Q: What does rev-vdW-DF2//r2SCAN+rVV10 give for trisilylamine adsorbed on bare monoclinic HfO2(-111) (coverage 0.76 per nm², intact) (remark: not checked against measurements; at best metastable, as a reacted form is lower in r2SCAN+rVV10)?
A: The adsorbate binding energy Eb (more negative = stronger binding) is -1.43 eV.

Task: estimate the ωB97M-V//r2SCAN+rVV10 result for Ta(NtBu)(NMe2)3 adsorbed on α-cristobalite SiO2(101) with 4.9 single silanols per nm² (coverage 0.61 per nm², intact) (remark: the same calculation in r2SCAN+rVV10 missed its lab check; at best metastable, as a reacted form is lower in r2SCAN+rVV10).
Answer: adsorbate binding energy Eb (more negative = stronger binding) -1.15 eV